Relaxed structures from a DFT study of interstitial O near the interface of SiO2 on 4H-SiC(1-100)

They can include metastable forms and reference structures, such as a clean host or a free molecule. Learned potentials proposed many of the starting structures, and made any amorphous part.

A periodic cell (C80H4O70Si112, charge -1, net moment 1 μB), relaxed in r2SCAN:
266
Lattice="12.3112 0 0 0 10.0772 0 -0.1149 0.7693 25.09" pbc="T T T"
Si 7.611 5.168 0.202
C 7.795 7.058 0.174
H 2.994 9.959 0.197
Si 4.499 5.174 0.311
Si 1.468 5.271 0.339
C 1.485 7.17 0.274
Si 10.725 5.126 0.369
C 10.748 7.016 0.362
C 4.516 6.954 0.619
Si 6.094 7.857 0.557
C 6.114 9.711 1.023
C 6.092 4.559 1.11
Si 12.274 2.637 1.185
Si 2.993 2.736 1.153
Si 6.114 2.713 1.191
Si 9.171 2.687 1.249
C 9.136 4.529 1.152
C 12.279 4.522 1.192
C 2.974 4.596 1.245
Si 3.004 7.729 1.242
Si 9.199 7.747 1.182
Si 12.265 7.741 1.2
C 3.012 9.602 1.234
C 9.167 9.643 1.17
C 12.207 9.619 1.213
Si 4.584 0.185 1.998
Si 7.612 0.165 2.046
C 4.543 2.086 2.009
Si 1.469 0.169 2.068
Si 10.692 0.173 2.105
C 1.497 2.052 2.059
C 7.631 2.064 2.094
C 10.726 2.068 2.097
Si 9.159 5.208 2.93
Si 6.101 5.262 2.899
C 6.131 7.114 2.906
C 9.194 7.103 2.945
Si 3.017 5.228 2.987
Si 12.262 5.189 2.968
C 2.999 7.115 3.015
C 12.264 7.09 2.967
Si 1.49 2.691 3.836
Si 4.556 2.703 3.802
Si 7.639 2.7 3.842
C 4.57 4.588 3.823
C 7.633 4.585 3.822
C 10.708 4.581 3.836
Si 4.613 7.73 3.782
Si 7.619 7.721 3.791
Si 10.719 7.721 3.843
C 1.472 9.62 3.849
C 4.581 9.63 3.796
C 7.638 9.616 3.824
Si 10.721 2.695 3.853
C 1.48 4.577 3.874
Si 1.477 7.732 3.874
C 10.71 9.61 3.864
Si 3.036 0.171 4.695
Si 6.104 0.176 4.697
Si 9.17 0.172 4.724
Si 12.253 0.175 4.734
C 3.027 2.069 4.71
C 6.096 2.072 4.701
C 9.183 2.07 4.736
C 12.258 2.071 4.732
Si 1.482 5.217 5.638
Si 4.573 5.227 5.589
Si 7.645 5.228 5.591
Si 10.717 5.22 5.609
C 4.576 7.121 5.599
C 7.663 7.118 5.603
C 10.727 7.11 5.625
C 1.48 7.111 5.652
Si 3.027 2.7 6.475
Si 6.107 2.702 6.46
Si 9.19 2.702 6.501
Si 12.255 2.701 6.497
C 3.035 4.59 6.51
C 6.106 4.589 6.476
C 9.188 4.59 6.499
C 12.246 4.589 6.519
Si 3.043 7.735 6.495
Si 6.121 7.738 6.472
Si 9.187 7.739 6.497
Si 12.254 7.737 6.523
C 3.03 9.626 6.486
C 6.115 9.628 6.482
C 9.19 9.628 6.506
C 12.257 9.625 6.513
C 4.572 2.075 7.335
C 1.48 2.076 7.368
C 7.645 2.077 7.364
C 10.73 2.085 7.412
Si 1.49 10.259 7.376
Si 4.575 10.256 7.352
Si 7.651 10.261 7.371
Si 10.727 10.264 7.399
Si 6.11 5.225 8.236
Si 3.04 5.223 8.288
Si 9.194 5.229 8.271
Si 12.245 5.225 8.294
C 3.046 7.117 8.289
C 6.134 7.117 8.254
C 9.199 7.122 8.284
C 12.254 7.117 8.311
Si 1.473 2.699 9.131
Si 4.58 2.705 9.082
Si 7.648 2.709 9.125
C 7.642 4.596 9.109
Si 4.611 7.733 9.145
C 4.584 9.617 9.127
Si 10.736 2.714 9.193
C 1.476 4.589 9.162
C 4.597 4.594 9.176
C 10.713 4.606 9.226
Si 1.499 7.744 9.163
Si 7.662 7.749 9.157
Si 10.715 7.75 9.197
C 1.487 9.631 9.162
C 7.666 9.634 9.152
C 10.739 9.639 9.185
C 3.04 2.049 9.919
C 6.096 2.072 9.967
C 9.18 2.081 10.03
Si 3.049 10.229 10.008
Si 6.115 10.266 9.997
C -0.029 2.101 10.117
Si -0.038 10.274 10.085
Si 9.202 10.276 10.052
Si 7.639 5.24 10.85
Si 1.475 5.241 10.923
C 1.508 7.132 10.946
C 4.657 7.119 10.934
C 7.672 7.138 10.949
Si 4.641 5.226 10.983
Si 10.71 5.264 11.026
C 10.703 7.156 11.01
Si 3.029 2.708 11.609
Si 6.058 2.682 11.715
C 3.028 4.593 11.748
Si 9.199 2.693 11.795
C 9.115 4.568 11.779
Si 3.103 7.703 11.776
Si -0.038 7.771 11.822
Si 6.164 7.806 11.837
C 3.064 9.575 11.798
C 6.128 9.68 11.769
C 9.213 9.7 11.848
Si -0.025 2.766 11.928
C 6.2 4.555 11.867
C -0.052 4.659 11.936
Si 9.168 7.822 11.883
C -0.028 9.634 11.888
C 1.603 2.068 12.645
C 4.506 2.095 12.592
C 7.594 2.123 12.635
C 10.725 2.101 12.718
Si 1.56 10.245 12.678
Si 4.582 10.282 12.655
Si 7.639 10.336 12.675
Si 10.758 10.307 12.794
O 8.698 4.945 13.154
O 3.287 6.926 13.226
O 12.235 7.114 13.33
Si 2.99 5.339 13.45
Si 7.155 4.45 13.524
O 6.372 7.503 13.471
O 8.968 7.57 13.518
Si 0.083 5.513 13.618
H 10.654 2.49 13.743
O 2.115 2.537 13.949
O 7.302 2.838 13.892
Si 3.761 2.782 14.122
H 4.615 9.829 14.061
O 1.565 5.259 14.201
O 7.601 9.731 14.193
O 1.716 9.8 14.226
O 4.007 4.409 14.326
Si 7.648 8.101 14.336
O 10.848 9.876 14.377
O 11.39 5.078 14.803
O 6.681 5.132 14.874
O 4.208 2.087 15.485
O 2.825 7.803 15.635
Si 1.792 9.057 15.65
O 7.654 7.834 15.931
Si 11.216 9.441 15.897
O 0.278 8.578 15.973
Si 11.334 4.699 16.373
Si 6.12 5.185 16.382
O 5.071 6.42 16.4
O 10.999 3.117 16.484
O 10.016 8.602 16.536
Si 3.993 7.553 16.739
O 2.326 10.122 16.762
O 11.458 0.63 16.863
Si 4.215 2.852 16.913
O 5.498 3.807 16.954
O 4.669 9.037 17.01
O 2.958 3.854 17.09
O 0.45 4.936 17.147
O 10.122 5.509 17.052
Si 8.561 8.389 17.194
O 7.411 5.321 17.3
Si 11.68 2.062 17.508
O 0.931 2.43 17.712
Si 3.662 10.155 17.697
Si 1.539 3.931 17.843
O 7.961 9.771 17.841
O 4.23 1.582 17.925
Si 8.813 5.598 18.001
O 3.168 7.141 18.079
O 8.69 7.208 18.334
O 11.046 2.239 18.977
O 8.957 4.443 19.138
O 3.336 9.565 19.168
O 1.839 4.337 19.375
Si 3.486 7.963 19.445
Si 8.187 10.297 19.395
O 9.749 9.861 19.581
O 7.997 1.866 19.724
O 5.057 7.576 19.692
Si 8.577 3.359 20.312
O 11.933 8.316 20.347
O 7.188 9.327 20.253
O 2.328 7.584 20.49
Si 11.283 2.279 20.585
Si 10.812 9.454 20.739
Si 6.104 8.215 20.775
Si 1.258 4.413 20.887
O 0.497 5.845 21.032
O 11.574 0.769 21.1
O 9.901 2.916 21.144
O 0.194 3.21 21.058
Si 0.817 7.436 21.065
O 7.716 4.33 21.341
O 6.804 6.913 21.465
O 5.014 9.095 21.587
O 9.823 8.96 21.901
O 2.479 4.186 21.957
Si 7.749 5.763 22.168
O 9.24 6.453 22.248
O 0.866 7.96 22.571
Si 9.484 7.879 23.03
Si 4.622 9.521 23.076
O 3.067 9.178 23.343
O 4.952 1.012 23.388
Si 2.748 4.505 23.531
O 7.346 5.477 23.717
Si 1.519 8.856 23.727
O 0.781 10.324 23.724
O 7.653 0.971 23.809
O 4.091 5.407 23.84
O 10.489 0.847 23.895
O 1.445 5.406 23.925
O 8.152 8.225 23.895
O 10.77 8.053 24.018
O 5.691 8.761 23.969
H 10.644 5.461 24.05
Si 6.163 1.303 24.446
Si 11.969 1.027 24.591
Si 9.063 1.206 24.599
O 2.827 3.237 24.585
O 12.191 2.647 24.792
O 9.106 2.825 24.835
O 6.06 2.896 24.753

A periodic cell (C80H4O70Si112, charge -2), relaxed in r2SCAN:
266
Lattice="12.3112 0 0 0 10.0772 0 -0.1149 0.7693 25.09" pbc="T T T"
Si 7.602 5.164 0.213
C 7.778 7.053 0.161
H 3 9.942 0.203
Si 4.501 5.229 0.305
Si 1.479 5.27 0.332
C 1.491 7.167 0.277
Si 10.723 5.119 0.379
C 10.743 7.008 0.37
Si 6.045 7.864 0.411
C 4.518 6.956 0.546
C 6.105 9.7 0.997
C 6.093 4.557 1.11
Si 12.277 2.631 1.19
Si 2.994 2.735 1.152
Si 6.112 2.718 1.185
C 9.135 4.524 1.16
C 12.282 4.517 1.19
C 2.972 4.59 1.237
Si 3.07 7.687 1.222
Si 9.181 7.738 1.181
Si 12.273 7.731 1.2
C 3.015 9.581 1.24
C 9.163 9.636 1.169
C 12.206 9.611 1.219
Si 9.168 2.682 1.256
Si 7.599 0.147 2.037
Si 4.584 0.171 1.988
C 4.545 2.078 2.007
Si 1.478 0.154 2.068
Si 10.69 0.165 2.106
C 1.498 2.042 2.065
C 7.628 2.051 2.096
C 10.726 2.062 2.104
Si 9.157 5.202 2.935
Si 6.102 5.273 2.894
Si 3.027 5.233 2.972
Si 12.269 5.184 2.967
C 2.998 7.112 3.025
C 6.149 7.091 3.002
C 9.197 7.096 2.951
C 12.268 7.083 2.973
Si 1.495 2.686 3.834
Si 4.559 2.699 3.795
Si 7.641 2.694 3.84
C 4.571 4.578 3.822
C 7.638 4.574 3.828
C 10.713 4.576 3.84
Si 4.62 7.717 3.782
Si 7.623 7.709 3.815
Si 10.723 7.712 3.842
C 4.584 9.624 3.798
C 7.641 9.608 3.827
Si 10.724 2.689 3.856
C 1.486 4.572 3.875
Si 1.487 7.723 3.874
C 1.474 9.613 3.855
C 10.712 9.603 3.868
Si 3.042 0.163 4.691
Si 6.106 0.168 4.692
Si 9.171 0.165 4.722
Si 12.257 0.169 4.733
C 3.03 2.061 4.713
C 6.098 2.065 4.704
C 9.187 2.062 4.742
C 12.262 2.064 4.737
Si 1.488 5.212 5.634
Si 4.577 5.224 5.581
Si 7.651 5.225 5.589
Si 10.722 5.213 5.609
C 4.574 7.116 5.617
C 7.683 7.113 5.634
C 10.733 7.104 5.633
C 1.482 7.105 5.663
Si 3.031 2.695 6.471
Si 6.111 2.698 6.456
Si 9.195 2.696 6.5
Si 12.26 2.696 6.496
C 3.04 4.584 6.513
C 6.109 4.584 6.479
C 9.194 4.584 6.506
C 12.251 4.583 6.525
Si 3.046 7.728 6.498
Si 6.126 7.73 6.473
Si 9.198 7.733 6.51
Si 12.259 7.73 6.525
C 3.034 9.62 6.49
C 6.12 9.621 6.486
C 9.196 9.623 6.513
C 12.261 9.619 6.518
C 4.577 2.069 7.338
Si 4.579 10.249 7.349
C 1.484 2.071 7.373
C 7.649 2.071 7.368
C 10.736 2.079 7.418
Si 1.495 10.253 7.374
Si 7.655 10.254 7.369
Si 10.732 10.259 7.399
Si 6.115 5.22 8.234
Si 3.045 5.217 8.286
Si 9.201 5.223 8.272
Si 12.25 5.219 8.294
C 3.049 7.111 8.3
C 6.139 7.111 8.264
C 9.21 7.116 8.301
C 12.259 7.112 8.32
Si 1.478 2.693 9.13
Si 4.586 2.7 9.08
Si 7.653 2.703 9.123
C 7.647 4.591 9.113
Si 4.616 7.727 9.146
C 4.589 9.611 9.131
Si 10.741 2.709 9.193
C 1.481 4.583 9.166
C 4.602 4.589 9.181
C 10.719 4.6 9.233
Si 1.503 7.738 9.166
Si 7.668 7.743 9.161
Si 10.722 7.744 9.205
C 1.492 9.625 9.167
C 7.671 9.629 9.158
C 10.745 9.633 9.191
C 3.045 2.043 9.922
C 6.101 2.067 9.97
C 9.185 2.075 10.034
Si 3.054 10.223 10.007
Si 6.12 10.259 9.997
C -0.023 2.095 10.122
Si -0.032 10.268 10.086
Si 9.207 10.27 10.053
Si 1.481 5.236 10.923
Si 7.645 5.235 10.851
C 4.662 7.114 10.941
Si 4.646 5.22 10.982
Si 10.715 5.258 11.028
C 1.512 7.126 10.954
C 7.677 7.133 10.957
C 10.709 7.151 11.022
Si 3.034 2.703 11.609
Si 6.064 2.677 11.714
Si 9.204 2.688 11.795
C 3.033 4.588 11.752
C 9.12 4.563 11.783
Si 3.108 7.697 11.779
Si -0.032 7.765 11.829
Si 6.169 7.8 11.841
C 3.069 9.569 11.802
C 6.133 9.675 11.773
Si -0.02 2.76 11.928
C 6.205 4.55 11.871
C -0.046 4.653 11.941
Si 9.173 7.816 11.888
C -0.023 9.629 11.894
C 9.218 9.694 11.854
C 1.609 2.063 12.647
C 4.512 2.091 12.594
C 7.6 2.118 12.638
C 10.73 2.096 12.721
Si 1.564 10.24 12.678
Si 4.587 10.277 12.655
Si 7.644 10.331 12.676
Si 10.762 10.303 12.795
O 8.704 4.939 13.159
O 3.29 6.921 13.232
O 12.244 7.109 13.339
Si 7.16 4.444 13.525
Si 2.994 5.334 13.451
O 6.376 7.501 13.478
O 8.972 7.567 13.526
Si 0.09 5.507 13.62
H 10.658 2.486 13.745
O 7.308 2.833 13.896
O 2.121 2.53 13.954
Si 3.766 2.778 14.121
H 4.62 9.828 14.064
O 1.572 5.251 14.206
O 7.606 9.73 14.197
O 1.717 9.797 14.228
O 4.012 4.405 14.329
Si 7.652 8.1 14.341
O 10.851 9.875 14.381
O 11.397 5.072 14.807
O 6.689 5.124 14.878
O 4.215 2.087 15.487
O 2.826 7.801 15.639
Si 1.795 9.056 15.651
O 7.658 7.835 15.938
Si 11.218 9.439 15.901
O 0.281 8.578 15.978
Si 11.336 4.694 16.376
Si 6.123 5.185 16.383
O 5.076 6.421 16.392
O 11.001 3.112 16.485
O 10.02 8.599 16.54
Si 3.998 7.554 16.74
O 2.33 10.124 16.76
O 11.458 0.628 16.869
Si 4.214 2.852 16.914
O 5.495 3.81 16.959
O 10.121 5.504 17.049
O 4.674 9.04 17.001
O 2.954 3.848 17.089
O 0.449 4.931 17.154
Si 8.566 8.387 17.202
O 7.411 5.321 17.304
Si 11.678 2.059 17.516
O 0.93 2.426 17.719
Si 3.667 10.153 17.695
O 4.233 1.582 17.924
Si 1.539 3.927 17.853
O 7.968 9.767 17.852
Si 8.816 5.593 18.005
O 3.182 7.141 18.081
O 8.697 7.202 18.337
O 11.04 2.241 18.98
O 8.963 4.434 19.134
O 3.342 9.56 19.162
O 1.845 4.33 19.381
Si 8.198 10.293 19.41
Si 3.506 7.961 19.452
O 9.762 9.856 19.586
O 8.002 1.864 19.728
O 5.081 7.572 19.675
Si 8.576 3.36 20.32
O 11.96 8.321 20.34
O 7.2 9.327 20.268
O 2.348 7.574 20.489
Si 11.282 2.28 20.59
Si 10.833 9.448 20.742
Si 6.1 8.223 20.786
Si 1.267 4.411 20.9
O 0.511 5.848 21.03
O 11.585 0.771 21.095
O 9.899 2.914 21.149
O 0.187 3.218 21.052
Si 0.838 7.438 21.075
O 7.712 4.338 21.331
O 6.796 6.921 21.478
O 4.971 9.12 21.528
O 9.853 8.944 21.901
O 2.48 4.163 21.962
Si 7.751 5.77 22.175
O 9.249 6.448 22.221
O 0.886 7.966 22.573
Si 9.51 7.86 23.031
Si 4.617 9.577 23.03
O 4.937 1.074 23.345
O 3.063 9.237 23.29
Si 2.763 4.483 23.545
O 7.368 5.469 23.718
Si 1.543 8.861 23.738
O 0.775 10.317 23.726
O 7.661 0.989 23.794
O 4.116 5.34 23.843
O 5.808 8.898 23.839
O 10.488 0.84 23.897
O 1.456 5.396 23.918
O 8.184 8.199 23.889
O 10.791 8.034 24.021
H 10.633 5.455 24.058
Si 6.157 1.305 24.423
Si 11.967 1.017 24.6
Si 9.062 1.205 24.601
O 2.802 3.207 24.593
O 12.184 2.639 24.797
O 9.118 2.823 24.842
O 6.071 2.897 24.75

A periodic cell (C80H4O70Si112, charge +1, net moment 1 μB), relaxed in r2SCAN:
266
Lattice="12.3112 0 0 0 10.0772 0 -0.1149 0.7693 25.09" pbc="T T T"
Si 4.536 5.268 0.204
C 1.481 7.177 0.237
C 4.676 7.176 0.175
H 3.047 10.029 0.188
Si 1.475 5.286 0.321
C 10.633 7.01 0.3
Si 10.703 5.127 0.373
Si 7.625 5.311 0.467
O 7.648 7.09 0.803
Si 3.021 2.781 1.134
C 6.071 4.579 1.123
Si 3.054 7.761 1.143
Si 12.285 2.649 1.169
Si 6.106 2.675 1.177
C 12.277 4.542 1.174
C 9.146 4.568 1.242
C 3.031 4.676 1.205
Si 12.243 7.753 1.159
C 3.044 9.627 1.212
C 6.172 9.632 1.212
C 9.173 9.64 1.215
C 12.222 9.632 1.201
Si 9.164 2.697 1.268
Si 6.08 7.783 1.264
Si 9.208 7.782 1.279
C 1.519 2.087 2.042
C 4.549 2.102 2.025
Si 1.492 0.189 2.058
Si 4.576 0.204 2.063
Si 7.659 0.195 2.147
Si 10.725 0.185 2.127
C 7.628 2.084 2.114
C 10.731 2.085 2.091
C 3.045 7.14 2.936
C 12.262 7.104 2.933
Si 3.033 5.25 2.973
Si 6.081 5.212 2.971
Si 9.194 5.218 3.017
Si 12.271 5.203 2.966
C 6.091 7.116 2.989
C 9.217 7.12 3.004
Si 1.504 2.708 3.836
Si 4.559 2.706 3.833
Si 1.496 7.749 3.833
C 1.491 9.636 3.836
C 4.58 9.646 3.841
Si 7.646 2.71 3.878
Si 10.739 2.703 3.868
C 1.499 4.599 3.856
C 4.56 4.594 3.851
C 7.636 4.602 3.857
C 10.737 4.59 3.865
Si 7.655 7.744 3.884
Si 10.755 7.742 3.882
Si 4.558 7.759 3.868
C 7.662 9.628 3.889
C 10.734 9.629 3.88
Si 3.032 0.189 4.731
Si 6.112 0.192 4.749
C 3.031 2.082 4.722
C 6.103 2.084 4.722
C 9.197 2.084 4.747
C 12.278 2.084 4.732
Si 9.203 0.188 4.773
Si 12.279 0.19 4.751
Si 1.498 5.229 5.64
Si 4.574 5.228 5.631
Si 7.653 5.229 5.643
Si 10.742 5.228 5.644
C 1.502 7.124 5.618
C 4.576 7.124 5.629
C 7.666 7.12 5.638
C 10.748 7.119 5.642
Si 3.034 2.707 6.5
Si 6.117 2.708 6.496
Si 9.206 2.71 6.528
Si 12.274 2.71 6.514
C 3.041 4.596 6.52
C 6.111 4.595 6.5
C 9.204 4.598 6.516
C 12.27 4.598 6.528
Si -0.03 7.747 6.533
Si 3.041 7.746 6.522
Si 6.124 7.749 6.515
Si 9.21 7.748 6.53
C 3.038 9.634 6.503
C 6.125 9.635 6.509
C 9.21 9.635 6.532
C 12.278 9.634 6.519
C 1.492 2.082 7.381
C 4.581 2.081 7.352
C 7.659 2.084 7.38
C 10.748 2.091 7.42
Si 1.502 10.267 7.403
Si 4.582 10.264 7.384
Si 7.667 10.268 7.403
Si 10.75 10.271 7.424
Si 3.053 5.226 8.309
Si 6.121 5.228 8.271
Si 9.21 5.232 8.299
Si 12.266 5.229 8.313
C -0.033 7.122 8.312
C 3.056 7.12 8.298
C 6.144 7.119 8.273
C 9.214 7.124 8.296
Si 4.593 2.708 9.11
C 7.657 4.598 9.127
C 4.597 9.619 9.143
Si 1.489 2.701 9.154
Si 7.663 2.712 9.154
Si 10.752 2.717 9.215
C 1.496 4.59 9.168
C 4.608 4.596 9.191
C 10.729 4.608 9.234
Si 1.514 7.748 9.185
Si 4.621 7.736 9.168
Si 7.677 7.752 9.179
Si 10.736 7.753 9.209
C 1.504 9.633 9.175
C 7.68 9.637 9.169
C 10.757 9.641 9.195
C 3.053 2.051 9.937
C 6.11 2.074 9.986
C 9.197 2.084 10.046
Si 3.063 10.232 10.03
Si 6.129 10.267 10.023
C -0.013 2.099 10.126
Si -0.021 10.274 10.101
Si 9.217 10.279 10.071
Si 1.501 5.239 10.931
Si 7.654 5.239 10.877
C 4.671 7.116 10.945
Si 4.657 5.223 11.005
Si 10.727 5.262 11.042
C 1.527 7.13 10.957
C 7.688 7.137 10.954
C 10.722 7.154 11.008
Si 3.044 2.705 11.637
Si 6.072 2.678 11.744
Si 9.214 2.691 11.823
C 3.047 4.593 11.763
C 9.13 4.567 11.805
Si 3.12 7.705 11.795
Si -0.023 7.766 11.832
Si 6.179 7.802 11.846
C 3.083 9.574 11.805
C 6.143 9.676 11.788
Si -0.006 2.759 11.942
C -0.021 4.649 11.914
C 6.213 4.552 11.885
Si 9.188 7.82 11.884
C -0.012 9.629 11.887
C 9.227 9.698 11.855
C 4.521 2.091 12.617
C 1.618 2.055 12.667
C 7.61 2.115 12.662
C 10.744 2.094 12.729
Si 1.574 10.228 12.689
Si 4.595 10.278 12.677
Si 7.656 10.325 12.703
Si 10.774 10.299 12.793
O 8.702 4.94 13.177
O 3.311 6.936 13.247
O 12.24 7.093 13.328
Si 3.019 5.345 13.468
O 6.393 7.473 13.467
O 8.996 7.549 13.508
Si 7.158 4.449 13.557
Si 0.119 5.49 13.585
H 10.68 2.476 13.757
O 7.307 2.834 13.914
O 2.127 2.524 13.971
H 4.624 9.816 14.08
Si 3.772 2.779 14.151
O 1.59 5.264 14.2
O 1.731 9.701 14.205
O 7.621 9.692 14.21
O 4.025 4.406 14.341
Si 7.673 8.06 14.332
O 10.861 9.831 14.356
O 11.421 4.942 14.701
O 6.662 5.125 14.903
O 4.204 2.093 15.521
Si 1.786 8.995 15.649
O 2.835 7.754 15.736
O 7.684 7.733 15.912
Si 11.232 9.397 15.871
O 0.271 8.496 15.951
Si 11.35 4.647 16.282
Si 6.122 5.173 16.423
O 10.999 3.079 16.477
O 5.104 6.436 16.505
O 9.994 8.65 16.542
O 2.285 10.133 16.699
O 11.55 0.594 16.796
O 10.117 5.525 16.81
Si 4.195 2.867 16.945
Si 4.002 7.548 16.854
O 5.494 3.797 16.994
O 2.97 3.916 17.105
O 0.435 4.931 17.094
O 4.611 9.056 17.148
Si 8.566 8.295 17.182
O 7.427 5.259 17.332
Si 11.737 2.018 17.451
O 0.974 2.431 17.647
Si 3.548 10.189 17.718
Si 1.528 3.947 17.809
Si 8.901 5.528 17.863
O 7.807 9.569 17.872
O 4.14 1.604 17.966
O 3.225 7.12 18.221
O 8.802 7.11 18.294
O 11.123 2.108 18.935
O 9.222 4.299 18.891
O 3.046 9.633 19.163
Si 8.083 10.216 19.349
O 1.754 4.327 19.366
O 7.984 1.795 19.453
Si 3.31 8.073 19.529
O 9.653 9.8 19.528
Si 8.667 3.207 19.982
O 4.827 7.961 20.048
O 11.821 8.199 20.238
O 7.039 9.495 20.408
Si 11.292 2.163 20.538
O 2.171 7.587 20.542
Si 10.747 9.369 20.633
O 7.068 6.863 20.725
O 7.682 4.199 20.839
Si 1.193 4.35 20.877
Si 6.153 8.202 20.909
O 9.858 2.772 21.005
O 11.535 0.646 21.068
O 0.171 3.108 21.076
O 0.403 5.763 21.075
Si 0.663 7.363 21.052
Si 7.851 5.667 21.475
O 9.774 8.822 21.793
O 2.439 4.157 21.942
O 9.379 6.192 21.869
O 5.552 8.307 22.434
O 0.601 7.941 22.558
Si 9.497 7.59 22.745
O 7.103 5.499 22.937
O 2.983 8.904 23.141
O 7.966 7.628 23.364
Si 2.745 4.507 23.491
Si 1.432 8.788 23.638
Si 4.549 8.869 23.572
O 0.802 10.307 23.711
O 5.014 10.439 23.739
O 4.097 5.42 23.784
C 7.413 6.45 23.812
O 7.665 0.794 23.908
O 10.494 0.838 23.918
O 1.457 5.419 23.913
O 10.515 8.01 23.959
H 10.539 5.431 24.06
Si 11.993 1.033 24.573
Si 6.186 1.069 24.588
Si 9.077 1.187 24.63
O 2.861 3.263 24.576
O -0.108 2.654 24.777
O 5.995 2.684 24.791
O 9.048 2.812 24.854
